First-principles data

O-deficient, Ho-doped monoclinic ZrO₂ (P21/c), 6.25% of cation sites holding Ho and 1.56% of O sites empty for charge neutrality, no applied stress, one SQS realization with cell contents Zr₃₀Ho₂O₆₃ / r2SCAN+rVV10 / average Bader charge per Ho atom: 2.20 e / average Bader charge per Zr atom: 2.68 e / average Bader charge per O atom: -1.34 e